First-principles data

Q: What does r2SCAN+D3(BJ) give for SnSeS (space group P2/m, monoclinic) (remark: without LO-TO splitting)?
A: The highest-frequency Γ mode without LO–TO splitting is 316 cm^-1.